Computed values

ordered Hf<sub>0.5</sub>Zr<sub>0.5</sub>O<sub>2</sub> (Pc), substitutional scandium on the hafnium site, polar orthorhombic phase, alternating Hf/Zr (001) layers, charge state -1 by DFT (r2SCAN) (remark: such values missed their lab check) -> O 1s core-electron binding energy shift ΔCEBE referenced to defect-free bulk (initial-state model, mean of 2 atoms at a distance of 2.1 Å from the defect centre) -0.37 eV, initial-state O 1s core-level binding-energy shift relative to the perfect crystal (single atom 2.2 Å from the defect center, lower value of the 2 inequivalent sites at that distance) -0.39 eV, initial-state O 1s core-level binding energy shift relative to the pristine crystal, averaged over 2 atoms at 2.2 Å from the defect center (higher value of 2 inequivalent site types at that distance) -0.31 eV, O 1s core-electron binding energy shift ΔCEBE referenced to defect-free bulk (initial-state model, mean of 2 atoms at a distance of 2.3 Å from the defect centre) -0.31 eV, O 1s initial-state CLS (binding-energy scale, perfect-crystal reference) of one atom at a distance of 3.3 Å from the defect centre -0.14 eV, O 1s initial-state CLS (binding-energy scale, perfect-crystal reference) of one atom at a distance of 3.5 Å from the defect centre -0.15 eV
alpha-Al<sub>2</sub>O<sub>3</sub>, substitutional carbon on the aluminum site, defect charge of -1 by DFT (r2SCAN) (remark: such values missed their lab check) -> O 1s core-electron binding energy shift ΔCEBE referenced to defect-free bulk (initial-state model, mean of 3 atoms at a distance of 1.4 Å from the defect centre) 0.91 eV, O 1s core-electron binding energy shift ΔCEBE referenced to defect-free bulk (initial-state model, mean of 3 atoms at a distance of 2.7 Å from the defect centre) -1.64 eV, O 1s core-electron binding energy shift ΔCEBE referenced to defect-free bulk (initial-state model, mean of 3 atoms at a distance of 3.0 Å from the defect centre) -0.36 eV
InGaZnO<sub>4</sub> (P2/m), lithium–silicon defect pair (Li<sub>Zn</sub>–Si<sub>Ga</sub>), 0 charge state, Ga and Zn arranged in ordered rows by DFT (r2SCAN) (remark: such values missed their lab check) -> O 1s initial-state CLS (binding-energy scale, perfect-crystal reference) of one atom at a distance of 1.0 Å from the defect centre -0.08 eV, O 1s initial-state CLS (binding-energy scale, perfect-crystal reference) of one atom at a distance of 2.3 Å from the defect centre 0.40 eV, O 1s initial-state CLS (binding-energy scale, perfect-crystal reference) of one atom at a distance of 2.4 Å from the defect centre 0.38 eV, O 1s initial-state CLS (binding-energy scale, perfect-crystal reference) of one atom at a distance of 2.5 Å from the defect centre -0.48 eV, O 1s initial-state CLS (binding-energy scale, perfect-crystal reference) of one atom at a distance of 2.7 Å from the defect centre -0.56 eV, O 1s initial-state CLS (binding-energy scale, perfect-crystal reference) of one atom at a distance of 3.0 Å from the defect centre -0.37 eV
α-quartz SiO<sub>2</sub>, aluminum–sulfur defect pair (Al<sub>Si</sub>–S<sub>O</sub>), defect charge of -1 by DFT (r2SCAN) (remark: such values missed their lab check) -> O 1s initial-state CLS (binding-energy scale, perfect-crystal reference) of one atom at a distance of 3.3 Å from the defect centre -0.88 eV, Si 2p initial-state CLS (binding-energy scale, perfect-crystal reference) of one atom at a distance of 3.4 Å from the defect centre -1.26 eV, O 1s initial-state CLS (binding-energy scale, perfect-crystal reference) of one atom at a distance of 3.5 Å from the defect centre -0.85 eV, Si 2p initial-state CLS (binding-energy scale, perfect-crystal reference) of one atom at a distance of 3.7 Å from the defect centre -1.21 eV, O 1s initial-state CLS (binding-energy scale, perfect-crystal reference) of one atom at a distance of 3.7 Å from the defect centre -0.70 eV, initial-state O 1s core-level binding-energy shift relative to the perfect crystal (single atom 3.8 Å from the defect center, lower value of the 2 inequivalent sites at that distance) -0.95 eV